Simulation summary

Compound & Symmetry & System & Method & Remark & Result \\
\hline
NaMoO3F & P21/m & (010) surface, 3.7 Å film & LDA & - & calculated bandgap energy 3.8 eV \\
(110) AlCoIrHf surface & F-43m & 6.5 Å thin film & vdW-DF-cx & doubtful: it includes the strain energy of another functional's geometry & E_surf 2.4 J/m² \\
VO & P4/nmm & (001) surface, 8.9 Å film & PBEsol+DMFT & - & calculated bandgap energy 0.0 eV \\
(110) GaReSi surface & P4/nmm & 9.0 Å thin film & vdW-DF-C09 & doubtful & electron work function 4.4 eV \\